Calculated properties

[r²SCAN] NiRuScZn (space group Pmmm): heat of formation = -0.38 eV per atom
[r²SCAN] Al₂Ni₂Y (space group I4/mmm): heat of formation = -0.59 eV per atom
[r²SCAN] Al₃Pd₇ (space group C2/m): heat of formation = -0.76 eV per atom
[r²SCAN] KAgPu2S4 (space group Cmcm): heat of formation = -1.70 eV per atom
[r²SCAN] Ga₅La₃Ni (space group P-62m): heat of formation = -0.63 eV per atom
[r²SCAN] RhAu4Zn5 (space group P4/mmm): heat of formation = -0.28 eV per atom
[r²SCAN] Sc2MnGa8 (space group P4/mmm): heat of formation = -0.41 eV per atom
[r²SCAN] CuPd₄Se₈ (space group R-3m): heat of formation = -0.27 eV per atom
[r²SCAN] Bi₆O₁₂Pu (space group R-3): heat of formation = -1.57 eV per atom
[r²SCAN] La₃ScZn₄ (space group P4/mmm): heat of formation = -0.32 eV per atom
[r²SCAN] Mo₃Nb₂Ta₂ (space group R-3m): heat of formation = -0.07 eV per atom
[r²SCAN+U] Ba₃CeFe₂O₈ (space group P-3m1): heat of formation = -2.70 eV per atom
[r²SCAN+rVV10] Ba₄Bi₇In₆ (space group Im-3m): heat of formation = -0.56 eV per atom
[r²SCAN+rVV10] Ge₂Se₅Tl₂ (space group C2/c): heat of formation = -0.40 eV per atom
[r²SCAN] C₂Hf₃Te₂Zr (space group P3m1): heat of formation = -0.97 eV per atom
[r²SCAN] CoLa₈NiRh₂ (space group Cmmm): heat of formation = -0.32 eV per atom